Q: What does DFT-PBEsol give for CN<sub>5</sub>Ti<sub>4</sub>V<sub>2</sub> (space group No. 156)?
A: The near-Fermi-level density of states (DOS, window half-width ≈ 0.4 eV) is 0.431 states/eV per atom, the Voigt–Reuss–Hill shear modulus is 166.8 GPa, the isotropic Young's modulus in the Voigt–Reuss–Hill (VRH) scheme is 422.6 GPa, the elastic modulus C<sub>11</sub> is 567.0 GPa, the elastic modulus C<sub>12</sub> is 178.3 GPa and the elastic modulus C<sub>13</sub> is 139.3 GPa.